First-principles data

[r²SCAN] tetragonal LaOF (P4/nmm): density ρ = 5.97 g cm⁻³, formation energy ΔEcp relative to the most competing phases = -58 meV/atom, cohesive energy of the solid = 6.71 eV/atom; vs measured: LaOF (phase not stated): density = 6.02 g/cm³
[HSE] monoclinic aluminum niobate: computed VBM–CBM gap = 5.22 eV
[r²SCAN] Rb₂ScGaF₆ (No. 225): ΔHf = -3.23 eV/atom
[GGA-PBE] K₂NbWO₆ (No. 225): ΔHf = -2.33 eV/atom
[r²SCAN] Ca₂WPN₅ (No. 26): ΔHf = -1.04 eV/atom
[GGA-PBE] GdCuZn (No. 62): rigidity modulus = 20.5 GPa, E-modulus = 56 GPa
[HSE] Pb₂HfZrO₆ (No. 8): ΔHf = -2.55 eV/atom
[r²SCAN] Cs₂CuAuF₈ (No. 71): ΔHf = -2.06 eV/atom
[r²SCAN] VCrNi2Si2 (P21/m): mean atomic volume = 12.2 Å³ per atom
[r²SCAN+rVV10] Rb2Mn3Cl8 (P-3m1): ΔHf = -1.79 eV/atom
[GGA-PBE] V₄O₇ (tetravanadium heptoxide) (No. 82): ΔHf = -2.12 eV/atom; vs measured: V4O7 (P-1): formation enthalpy = -635 kcal/mol (298 K)
[r²SCAN+U] Cr₂OF₅ (No. 5) (remark: the magnetic order is undecided): net spin moment = 0.62 μB/atom
[r²SCAN+rVV10] RbAlGe₂O₆ (No. 63): net spin moment = 0.00 μB/atom
[r²SCAN+U] szmikite (MnSO₄·H₂O): current spin polarization P (maximized over direction) = 0.0 %, maximum altermagnetic spin splitting = 0.00 eV, average AM spin splitting = 0.000 eV, stabilization energy of the best altermagnetic state over the best non-altermagnetic state = -1.6 meV per magnetic atom
[r²SCAN+rVV10] Ca₂BeSb₂ (No. 72): net spin moment = 0.00 μB/atom
[r²SCAN] NdFeCuGe₂ (No. 119): mean atomic volume = 17.6 Å³ per atom
[r²SCAN] AgMnO₂ (No. 12): mean atomic volume = 12.5 Å³ per atom
[GGA-PBE] VN (vanadium nitride) (No. 166): density ρ = 6.25 g cm⁻³, formation energy ΔEcp relative to the most competing phases = 78 meV/atom, cohesive energy of the solid = 6.42 eV/atom, electronic density of states at the Fermi level N(EF) = 0.41 per eV per atom; vs measured: VN (NaCl type, Fm-3m): density = 6.102 g/cm³ (X-ray density), cohesive energy = 6.395 eV per atom
[r²SCAN+rVV10] TiSnS₃ (No. 11): ΔHf = -1.06 eV/atom
[r²SCAN+rVV10] LuOI (lutetium oxyiodide) (No. 166): ΔHf = -2.89 eV/atom
[r²SCAN] NaAu₂Si₂ (No. 139): net spin moment = 0.00 μB/atom
[r²SCAN+U] Na₅Fe₄O₉ (No. 44): density ρ = 3.21 g cm⁻³, formation energy ΔEcp relative to the most competing phases = 113 meV/atom
[r²SCAN] CsTlAl2O4 (C2): computed smallest valence-to-conduction band separation at the same k-point = 3.07 eV
[r²SCAN] Sr₂Au₆Cd₁₁ (No. 166): density ρ = 10.42 g cm⁻³, formation energy ΔEcp relative to the most competing phases = 29 meV/atom, cohesive energy of the solid = 2.20 eV/atom, electronic density of states at the Fermi level N(EF) = 0.43 per eV per atom